| Formula | Symmetry | Case | Theory | Near-Fermi-level density of states (DOS, window half-width ≈ 0.4 eV) [states/eV per atom] |
|---|---|---|---|---|
| PtCoO2 | R-3m | Nb substituting for Pt, 1 in 7 | DFT-r2SCAN | 0.419 |
| cubic Rh₆SnSb | No. 225 | neutral vacant Rh site (VRh), 32-atom cell | vdW-DF2 | 1.035 |